Simulation summary

Compound, Space group, Case, Theory, Remark, Result
HfOF2 (amorphous), -, "ligand transfer F* + Al(CH3)3 → CH3* + AlF(CH3)2, which hands CH3 to a top Hf atom (originally bonded to 6 F), simulation cell with a 1.39 nm² cross-section parallel to the surface", ωB97M-V//r²SCAN+rVV10, r2SCAN+rVV10 missed its lab check on barriers; a higher saddle may lie on the way; one site of one small amorphous model; the barrier may be largely the molecule's release from another site, activation barrier (from the adsorbed state) 0.50 eV; transition-state energy (relative to the separated reactants) -0.98 eV; reverse barrier (from the adsorbed products) 0.83 eV
AlN (aluminium nitride), P6_3mc, "Al-site Na at a c-type TSD, Burgers vector b = [0001], ξ ∥ [0001], most stable core structure found, defect spacing of 10.0 Å along the dislocation line", r2SCAN meta-GGA, -, "distance from Na to its nearest atom (at the core, charge -2) 2.43 Å; Löwdin charge of Na (at the core, charge -2) 0.82 e; distance of its best site from the core's centre (charge -2) 1.7 Å; excess Voronoi volume of its best site in the clean core (charge -2) 18.8 %"
wurtzite GaN, P63mc, "Mn on Ga's site next to a vacancy of Ga, charge -2, spin 3/2, about Cs symmetry, nucleus: Ga with 4 N at 1.94 to 1.95 Å, 3.2 Å from the atom with the most spin, mean of 2 alike, the lower in isotropic coupling's size of 2 such", PBEsol on HSE06 geometries, may be spin-contaminated; the isotropic part lacks core polarization, isotropic ⁶⁹Ga hyperfine coupling a 16.0 MHz; axial ⁶⁹Ga hyperfine coupling b (A∥ = a + 2b) 1.05 MHz
gas-phase protonolysis TS for Mo(CH3O)F5 + CH3OH → Mo(CH3O)2F4 + HF, -, S = 0 pathway, ωB97X-D3(BJ), -, magnitude of the imaginary frequency 280 cm-1; total Hirshfeld charge on the first reactant's atoms -0.02 e
protonolysis reaction WO2Cl2(g) + CH3SH(g) → WO2(CH3S)Cl(g) + HCl(g), -, -, ωB97M-V//ωB97X-D3(BJ), this method missed its lab check on transition metals' reaction enthalpies, reaction enthalpy at 298 K 23.3 kJ/mol; Gibbs energy of reaction at 100 °C and 1 bar 27.3 kJ/mol; Gibbs energy of reaction at 200 °C and 1 bar 28.7 kJ/mol; Gibbs energy of reaction at 300 °C and 1 bar 30.1 kJ/mol; Gibbs energy of reaction at 400 °C and 1 bar 31.5 kJ/mol
V2N (divanadium nitride), P-31m, "vacancy-assisted molybdenum migration, at a V lattice site with a paired V vacancy, rich limits bounded by the pure elements or by spontaneously forming vacancies, no competing compounds included", optB86b-vdW on r²SCAN geometries, the same calculation in r2SCAN missed its lab check; a lower path may be missing; diffusion in real samples may be far faster, activation energy of diffusion with equilibrium vacancies (V-rich) 5.27 eV; activation energy of diffusion with equilibrium vacancies (N-rich) 3.62 eV
amorphous GaZnO_x (Ga/Zn = 1/2), -, "H atom (neighbours Zn at 1.69 Å (which has 3 O), Ga at 1.79 Å (4 O); nearest O at 2.46 and 2.51 Å) at interstitial H (charge -1; as H on metal; nearest metals Zn at 1.7 Å, Ga at 1.8 Å, Ga at 2.7 Å, Zn at 2.8 Å and Zn at 3.0 Å)", r2SCAN meta-GGA, "such values missed their lab check, which had only other elements; a learned potential made the glass; usually not the lowest form at this charge; includes a lasting rearrangement of the glass", quadrupole coupling C_Q of ²H 0.062 MHz; field-gradient asymmetry η 0.19
cubic diamond (carbon), -, "S_C defect, μ_tot(q = 0) = 0 μB, μ_tot(q = -1) = 1 μB", DD-r²SCAN, a lower electronic state was found; such values missed their lab check, vertical emission energy if radiative (electron capture at charge 0) 0.07 eV; vertical photoionization energy (electron release from charge -1) 0.53 eV; vertical emission energy if radiative (hole capture at charge -1) 5.05 eV; vertical photoionization energy (hole release from charge 0) 5.51 eV
InGaZnO4 (indium gallium zinc oxide), P2/m, "Al_Ga-V_Zn complex, ordered-cation model, N↑ − N↓ equivalent to 1 μB at q = -1 and 0 μB at q = -2", DD-r²SCAN, "one charge is never the lowest (negative U); the carrier changes its orbital on the way; from an extrapolated curve; such barriers missed their lab check, and real ones can be far lower", classical capture barrier from the configuration-coordinate curves (hole capture at charge -2) 0.09 eV
γ-InSe (R3m) doped with P on 2% of the Se sites (3.4×10²⁰ cm⁻³), -, "bulk van der Waals crystal, ordered neutral dopants on the site next to 3 In in the layer's lower half along z, lattice fixed at undoped-host r2SCAN+rVV10 values, 3m site, without spin-orbit coupling", LAK on r²SCAN+rVV10 geometries, "the same calculation in HSE06 missed its lab check; another form is close in energy, and other methods may prefer it", rise of the absorption edge 0.369 eV; optical effective mass of the holes 0.519 m_e; unscreened plasma energy 0.950 eV
"hydroxylated α-cristobalite SiO2(101) (single silanols, 4.9 OH/nm²)", -, "band of the O-H stretch of OH bonded to Hf (the 2nd highest in wavenumber of 3 such; one mode per cell) at the reacting site before the step Hf-O-H* + SiMe3(NMe2) → Hf-O-SiMe3* + HNMe2 (earlier: HfCl4 binds at O-H and loses Cl as HCl, then H2O replaces the grafted group's Cl with OH, releasing HCl (three times)), cell covering 1.6 square nanometres", DFT (PBEsol), such values missed their lab check in r2SCAN+rVV10, harmonic wavenumber 3752 cm-1
amorphous GaZnO_x (Ga/Zn = 1/5), -, O vacancy (charge +1), r2SCAN meta-GGA, not checked against measurements; a learned potential made the glass; such forms are almost never the stable ones; some sites may ionize in a larger cell; some sites aren't minima in HSE06; some sites have a separate and much higher structure than the next lower charge's, "standard deviation of the whole ESR pattern from In, Ga and H hyperfine splittings (mean over 31 sites) 31.0 mT; standard deviation of the whole ESR pattern from In, Ga and H hyperfine splittings (lowest of 31 sites) 0.2 mT; standard deviation of the whole ESR pattern from In, Ga and H hyperfine splittings (highest of 31 sites) 80.8 mT; scatter (1σ) of the standard deviation of the whole ESR pattern from In, Ga and H hyperfine splittings (over 31 sites) 30.3 mT"
antipolar orthorhombic (Pbca) ZrO2 with Lu on 6.25% of the cation sites and compensating vacancies on 1.56% of the O sites, -, "clamped to the polar phase's (001) plane at 0% biaxial strain, in its own lowest orientation, one quasi-random Zr30Lu2O63 cell", r²SCAN+rVV10, -, mean Bader charge of Lu 2.20 e; mean Bader charge of Zr 2.69 e; mean Bader charge of O -1.35 e
"4H-SiC:Be (P63mc, 1.56% of C sites, [Be] = 7.6×10²⁰ cm⁻³)", -, "ordered neutral k-site dopants, 4 Si neighbors, undoped-host lattice (r2SCAN), site sym. 3m, w/o SOC", HSE06 on r²SCAN geometries, "not checked against measurements; another form is close in energy, and other methods may prefer it", magnetic moment per dopant 2 μB; magnetic moment on Be 0.40 μB; magnetic moment on Be's neighbors 0.41 μB
"GaN:Hf (P6_3mc, N_Hf = 6.1×10²⁰ cm⁻³, substitutional on 1.39% of the Ga sublattice)", -, "neutral dopants in a periodic supercell, undoped r2SCAN lattice parameters, without SOC", r2SCAN meta-GGA, the same calculation in HSE06 missed its lab check, optical effective mass along c (undoped host with as many electrons in rigid bands) 0.343 m_e; optical effective mass perpendicular to c (undoped host with as many electrons in rigid bands) 0.386 m_e
Al4Sb3As, P-43m, "Na on Al's site, an ordered alloy, with the pure elements as reservoirs", HSE06 hybrid DFT, not converged with the cell's size; not checked against measurements, formation energy with Fermi level at valence band top (charge 0) 2.39 eV
pristine W(110), -, "S atom (bonded to H and C, and to 2 W of the surface) of intact adsorbed BuSH, adsorbed at an areal density of 0.88/nm²", RPBE ΔSCF on r²SCAN+rVV10 geometries, "not checked against measurements; at best metastable, as a reacted form is lower", "core-level S 2p3/2 binding-energy shift (relative to S bonded to H and C in gaseous BuSH, after adding the adsorbate-free surface's work function) -0.27 eV"
BH2 adsorbed on Rh(100), -, -, rev-vdW-DF2, -, shortest bond from adsorbate B to surface Rh 2.06 Å; shortest bond from adsorbate H to surface Rh 1.85 Å; B-H bond length within the adsorbate 1.49 Å
β-Si3N4(0001) with 6.0 NH2/nm² and 6.0 NH/nm², -, "band of the free N-H stretch of hydrogen-bonded NH2 bonded to Si (the higher in wavenumber of 2 such; one mode per cell) at the reacting site after the step N-HfCl(NH2)2* + NH3 → N-Hf(NH2)3* + HCl (earlier: HfCl4 binds at N-H and loses Cl as HCl, then NH3 replaces the grafted group's Cl with NH2, releasing HCl (twice)), cell covering 1.5 square nanometres", DFT (PBEsol), "not checked against measurements; the product may have lower forms; rough, from few k-points", "infrared intensity (per cell, summed over both in-plane directions) 43 km/mol"
monoclinic zirconium oxide, -, "Ti_Zr defect, charge -1, spin 1/2, about C1 symmetry, nucleus: Zr with 7 O at 2.06 to 2.29 Å, 3.43 Å from the atom with the most spin", PBEsol on HSE06 geometries, not checked against measurements, quadrupole coupling eQVzz/h of ⁹¹Zr -19.4 MHz
initially clean InP(110) after adsorption of 1.4 I atoms per nm², -, simulation cell with a 1.47 nm² cross-section parallel to the surface, RPBE//r²SCAN+rVV10, r2SCAN+rVV10 missed its lab check on level shifts, shift of the vacuum level from the unmodified surface (against the potential deep in the slab) 0.32 eV
one N atom replacing one O atom in amorphous In-Ga oxide (In:Ga atomic ratio 1:5), -, "at an O site with original Ga–O bond lengths of 1.84, 1.85 and 2.14 Å", HSE06 (relaxed in HSE06), "a learned potential made the glass; not checked against measurements, and a related check on crystals missed; the RPA puts such levels lower in energy; one site in one model", transition level below conduction band (+1/-1) 0.87 eV
CH3CHI adsorbed on Cl-precovered Ir(111) with 7.8 Cl atoms per nm², -, 1.03 nm² of surface per periodic cell, RPBE//rev-vdW-DF2, the same calculation in rev-vdW-DF2 missed its lab check on clean surfaces; the search may have missed a lower arrangement of the layer, "formation energy (against CH4(g), HI(g) and H2(g)) 3.66 eV"
wurtzite Al0.67Sc0.33N(0001) capacitor with short-circuited Mo(110) electrodes, -, "8 cation planes thick, ordered alloy with zigzag chains of the rarer cation, bcc Mo strained to fit the film, single domain, with 1/3 F added for each outermost cation at its top interface, polarized away from the top interface", PBEsol with a finer k-mesh on r²SCAN+rVV10 geometries, not checked against measurements; an interface reacted; includes any change in the interface's reconstruction, "energy change from the stoichiometric interface (relative to F2 at 0 K, uncorrected) -3.38 eV per F added"
Si-H bond cleavage in SiH(SiH3)2-H (Si cluster model) by aqueous F⁻, -, "etchant at 1 mol/L, no additional explicit waters, associative path", r²SCAN-D4/SMD//B3LYP-D4, "this method missed its lab check; no saddle was found, so a constrained structure stands in for it; in ωB97M-V/SMD it lies below a neighboring minimum, so is no barrier from that side; with so few waters the separated reactants lie too high, so the etchant seems too reactive", "Gibbs energy of the second transition state relative to the separated reactants (Si-H breaks, 25 °C) 58.6 kJ/mol"
Al(CH3)3 adsorbed on Al-terminated γ-TiAl(110) precovered with 4.4 N(CH3)2 per nm², -, 1.37 nm² of surface per periodic cell, rev-vdW-DF2, an adsorbed state may be short-lived; it may split as it lands, net Bader charge on the adsorbate -0.01 e; work function change on adsorption 0.24 eV; highest harmonic wavenumber of the adsorbate 3003 cm-1
a-InGaZnO (In:Ga:Zn = 4:1:1), -, "In atom (bonded to 6 O; to 5 O without the defect; 2.95 Å from the defect) at interstitial H (charge -1; as a hydroxyl; nearest metals Zn at 2.4 Å, In at 2.6 Å, In at 2.7 Å, In at 3.0 Å and In at 3.3 Å)", r2SCAN meta-GGA, "such values missed their lab check, which had only other elements; a learned potential made the glass; metals trap two of the electrons, and in HSE06 such forms are almost never as stable as charge +1; includes a lasting rearrangement of the glass", quadrupole coupling C_Q of ¹¹⁵In 282 MHz; field-gradient asymmetry η 0.49
Ga-O bond breaking by HCl(aq) in Ga2O3 modeled as a Ga(OH)F(H2O)-OGa(OH)2(H2O) cluster, -, "3 extra explicit H2O, [preassociated etchant] = 1 M, via initial coordination of the entering group to the metal", B3LYP-D4/C-PCM, "this method missed its lab check; the metal has fewer neighbors than in many solids, so may react far more easily than its film; the metal may hold too few waters; ωB97M-V's barriers on metals are below measured ones; forms with a further bridge, which can be much lower, were left out", Gibbs energy rise at 25 °C (between the two points that set ωB97M-V's barrier) 49.4 kJ/mol
unsupported 8-cation-layer (101) slab cleaved from ferroelectric o-HfO2 (Pca21), -, "polar axis ∥ c, 3 O_ads (peroxide)/36 Å² on each face", r²SCAN+rVV10, not checked against measurements; the k-mesh can miss a band edge, "electron affinity (from the bulk band edge, polarization's positive face) 2.28 eV"
bare Mo(110) surface, -, "band of the antisymmetric W-Cl stretch of Cl bonded to Mo and W (one mode per cell) at the reacting site before the step WCl4* → WCl3* + Cl* (earlier: WCl5 dissociates at its bond to Cl), cell covering 1.1 square nanometres", rev-vdW-DF2, not checked against measurements, "infrared intensity (per cell, field normal to the surface) 0.0 km/mol"
gas-phase dissociative electron attachment e⁻ + ScCp2(SH) → ScCp(SH)⁻ + Cp, -, -, PBE0-D3(BJ)//ωB97X-D3(BJ), not checked against measurements; a ground state's spin is unsure, thermochemical threshold energy at 0 K 3.69 eV
amorphous InGaO_x (In/Ga = 1/1), -, "O atom (bonded to 3 Ga; 2.76 Å from the defect) at interstitial H (charge -1; as H on metal; nearest metals In at 1.8 Å, In at 2.1 Å, Ga at 2.7 Å, In at 3.2 Å and Ga at 3.4 Å)", r2SCAN meta-GGA, "not checked against measurements; a learned potential made the glass; usually not the lowest form at this charge; includes a lasting rearrangement of the glass; without the cell's charged background, about 0.2 eV higher per unit of positive charge; with the core hole its sign may differ", initial-state O 1s binding-energy shift (relative to its element's mean in the defect-free film) 0.09 eV; initial-state O 1s binding-energy shift (relative to the same atom without the defect) 0.28 eV